Computed values

crystal & space group & method & remark & ΔE$_{mix}$ vs. I4/mmm Cs$_3$Ag$_2$Cl$_3$Br$_2$ and I4/mmm Cs$_3$Ag$_2$Cl$_3$I$_2$ [meV atom⁻¹] \\
\hline
Ag$_2$BrCl$_3$Cs$_3$I & I$\bar{4}$m2 & PBEsol & doubtful: the cell and its end members may not have kept one structure & -2.246 \\